Bi<sub>3</sub>Sn<sub>2</sub>In<sub>5</sub>Au<sub>5</sub> [R3m]
functional: PET-OMAD-S (machine-learned potential)
formation energy per atom: -0.14 eV per atom

ordered Mg<sub>0.4</sub>Cd<sub>0.6</sub>Te [C2]
functional: r2SCAN meta-GGA
formation energy per atom: -0.76 eV per atom